Computed values

| formula | space group | system | functional | result |
|---|---|---|---|---|
| L12 AlFe₃ | - | - | DFT-PBEsol | mean spin polarisation of a current that phonons alone scatter 47 %; largest spin polarisation along any direction of a current that phonons alone scatter 47 %; size of the mean spin polarisation of a current that phonons alone scatter 47 %; phonon-limited resistivity at 300 K along the best direction 19.47 μΩ cm |
| CaInPd | No. 62 | - | r2SCAN, from the optical spectrum | plasma energy of the free electrons 4.36 eV |
| Ga₆LaPd | No. 123 | - | r2SCAN, from the Fermi surface | mean plasma frequency 4.73 eV |
| Al₂MgS₂Se₂ | No. 166 | - | DFT-HSE06 | calculated least direct gap 3.29 eV |
| delta-NTi | - | - | phonons alone in r2SCAN, at 300 K | mean free path of electrons at 300 K in r2SCAN 3.8 nm |
| MgVO2 | R-3m | - | Boltzmann equation in r2SCAN+U | share of the lattice thermal conductivity that is tunnelling between modes at 300 K by the Boltzmann equation in r2SCAN+U 0.53 %; mean width of the phonons, as a share of their frequency, at 300 K by the Boltzmann equation in r2SCAN+U 0.62 % |
| CsLa2CuSe4 | Cmcm | - | DFT-HSE06 | birefringence at 248 nm on HSE06's bands 0.379; refractive index at 248 nm on HSE06's bands 2.43 |
| chalcopyrite As₂BeSn | - | temperature: 900, bands: hse06, carriers: holes, doping: 19 | AMSET without the carriers' screening of phonons (r2SCAN's bands fitted to HSE06's, without spin-orbit coupling) | Seebeck coefficient with 10¹⁹ holes per cm³ at 900 K by AMSET 440 μV/K; peak power factor with holes at 900 K by AMSET 72.1 μW/(cm K²); peak power factor with holes at 900 K by AMSET along the best axis 73.3 μW/(cm K²); ratio of the best axis's peak power factor with holes at 900 K by AMSET to the worst axis's at that doping 1.0; peak figure of merit with holes at 900 K for an assumed lattice 2.16 |